Computed values

Formula	Functional	Remark	Dissociation energy at 0 K [eV]
loss of Br⁺ from gas-phase MoO2Br2⁺ leaving neutral MoO2Br	ωB97M-V//ωB97X-D3(BJ)	not checked against measurements	4.13